DFT results

crystal	system	functional	remark	⁷¹Ga quadrupole coupling constant (C_Q) [MHz]
non-crystalline InGaZnO4 formed by cooling at 270 kelvin per picosecond	Ga atom (bonded to 5 O; 3.65 Å from the defect) at an O vacancy (charge +2; the missing O was bonded to 1 In, 2 Ga and 1 Zn; nearest metals Ga at 2.1 Å, In at 2.2 Å, Ga at 2.3 Å, Zn at 2.4 Å and Ga at 3.6 Å)	HSE06 on r2SCAN geometries	such values missed their lab check; a learned potential made the glass	-13.6